Simulation summary

compound; space group; method; bulk modulus K [GPa]
Hf5Se4; I4/m; PET-MAD-S 1.6 (machine-learned potential); 85
Nb3ScYC4; Cm; PET-OMAD-S (machine-learned potential); 173
Ti6SnSb2; P-62m; PET-OMAD-S (machine-learned potential); 113
Zn3BeSe4; P-43m; PBEsol; 68
Al8Ir4CuFe; Pmmm; PET-OMat-S (machine-learned potential); 160
PbNiNa2O4; P2/m; MACE-MPA-0 (machine-learned potential); 90
NiHfGe; F-43m; SevenNet-l3i5 (machine-learned potential); 136
Ni2CoW; I4/mmm; r²SCAN; 283